Calculated properties

BiIn2Te4 (space group P4/nnc) by r2SCAN+rVV10 and r2SCAN → mean longitudinal polar phonon 15 meV
monoclinic SrAg₂GeSe₂S₂ (space group C2) by DFT-r2SCAN → mean longitudinal polar phonon 19 meV
Ba5Re3O15Cl (space group P63cm) by DFT-r2SCAN → mean longitudinal polar phonon 38 meV
orthorhombic KY₂CuS₄ (space group Cmcm) by DFT-r2SCAN → mean longitudinal polar phonon 35 meV
monoclinic IrAsP (space group P2₁/c) by DFT-r2SCAN → mean longitudinal polar phonon 37 meV
hexagonal Ba₂Zn₂As₂O (space group P6₃/mmc) by DFT-r2SCAN → mean longitudinal polar phonon 30 meV
Ag2GeO3 (space group P212121) by DFT-r2SCAN → mean longitudinal polar phonon 39 meV
orthorhombic Pb₃O₂I₂ (space group Pnma) by r2SCAN+rVV10 and r2SCAN → mean longitudinal polar phonon 24 meV
orthorhombic CN (space group Pnnm) by DFT-r2SCAN → mean longitudinal polar phonon 136 meV
rhombohedral Ca₂AsI (space group R3̄m) by r2SCAN+rVV10 and r2SCAN → mean longitudinal polar phonon 26 meV
cubic BaCaAuBi (space group F4̄3m) by r2SCAN+rVV10 and r2SCAN → mean longitudinal polar phonon 15 meV
Mg5ZnO6 (space group C2/m) by DFT-r2SCAN → mean longitudinal polar phonon 83 meV
β-Ca₃Al₂N₄ by DFT-r2SCAN → mean longitudinal polar phonon 65 meV
cubic LiAlSi (space group F4̄3m) by DFT-r2SCAN → mean longitudinal polar phonon 52 meV
cubic La₃Al₅O₁₂ (space group Ia3̄d) by DFT-r2SCAN → mean longitudinal polar phonon 71 meV
orthorhombic Sr₃AsN (space group Imma) by r2SCAN+rVV10 and r2SCAN → mean longitudinal polar phonon 33 meV
hexagonal WTeSe (space group P6̄m2) by r2SCAN+rVV10 and r2SCAN → mean longitudinal polar phonon 26 meV
monoclinic Hf₂Se₃S₃ (space group Pm) by r2SCAN+rVV10 and r2SCAN → mean longitudinal polar phonon 27 meV
trigonal BaMg₂Bi₂ (space group P3̄m1) by r2SCAN+rVV10 and r2SCAN → mean longitudinal polar phonon 19 meV
trigonal Cd₂TeS (space group P3m1) by r2SCAN+rVV10 and r2SCAN → mean longitudinal polar phonon 28 meV
chalcopyrite CdSiP₂ by DFT-r2SCAN → mean longitudinal polar phonon 41 meV
orthorhombic BaCaMgAsP (space group Cmc2₁) by r2SCAN+rVV10 and r2SCAN → mean longitudinal polar phonon 28 meV
tetragonal KAg₂PS₄ (space group I4̄2m) by DFT-r2SCAN → mean longitudinal polar phonon 22 meV
cubic SrPo (space group Fm3̄m) by r2SCAN+rVV10 and r2SCAN → mean longitudinal polar phonon 18 meV
orthorhombic Sr₂Si by DFT-r2SCAN → mean longitudinal polar phonon 25 meV
rhombohedral MgZnO₂ (space group R3̄m) by DFT-r2SCAN → mean longitudinal polar phonon 74 meV
rhombohedral GaSiSe (space group R3̄m) by r2SCAN+rVV10 and r2SCAN → mean longitudinal polar phonon 29 meV
tetragonal Ba₃TiS₅ (space group I4/mcm) by r2SCAN+rVV10 and r2SCAN → mean longitudinal polar phonon 25 meV
orthorhombic ZnBeSe₂ (space group Pna2₁) by DFT-r2SCAN → mean longitudinal polar phonon 40 meV
trigonal Mg₅Te₄S (space group P3m1) by r2SCAN+rVV10 and r2SCAN → mean longitudinal polar phonon 37 meV
tetragonal Ba₂ThS₆ (space group P4₂/nmc) by r2SCAN+rVV10 and r2SCAN → mean longitudinal polar phonon 29 meV
rhombohedral AgCoS₂ (space group R3̄m) by DFT-r2SCAN → mean longitudinal polar phonon 19 meV